DFT results

r2SCAN run on Nb10Ge6N (No. 162) finished: spectral reflectance R(λ) at 450 nm = 48 %, spectral reflectance R(λ) at 550 nm = 54 %, spectral reflectance R(λ) at 633 nm = 59 %, spectral reflectance R(λ) at 650 nm = 59 %
r2SCAN run on NaCaOF (P4/mmm) finished: formation energy = -3.0 eV atom⁻¹
r2SCAN run on TaNb4Ga3 (No. 140) finished: modulus of rigidity = 89.5 GPa, Young's modulus = 230 GPa, Poisson's ratio (μ) = 0.29, crystal density = 9.40 g/cm³, B = 179 GPa, elastic anisotropy (universal index) = 0.56
HSE06 run on Rb2SeBr2Cl4 (No. 139) finished: calculated minimum direct band gap = 3.06 eV, bandgap calculated with spin–orbit coupling (SOC) = 2.55 eV
r²SCAN shifted to the HSE06 gap run on Na3ReO4(OH)2 (No. 11) finished: static refractive index n(0) = 1.85, optical dielectric constant = 3.42, refractive index at a wavelength of 589 nm = 1.91, birefringence Δn at long wavelengths = 0.137, birefringence at 589 nm = 0.151, ν_d = 21
r2SCAN run on HfAuGa2 (P4/mmm) finished: n(Ga 4p) per atom summed over filled states = 2.2, occupied Ga 4p band centre relative to E_F = -3.94 eV
r2SCAN run on BaSr2Ca9 (No. 123) finished: total magnetic moment per atom = 0.1 Bohr magnetons per atom
r²SCAN+U run on Sr3Fe2PtO9 (No. 164) finished: bare intraband plasma frequency ħω_p = 1.94 eV, lowest unscreened intraband plasma energy over electric-field directions = 1.43 eV, solar absorptivity of the opaque material = 70 %, luminous transmittance T_lum for a 10 nm thin film = 62 %, ⟨ε_2^inter⟩ (800–2500 nm) = 9.1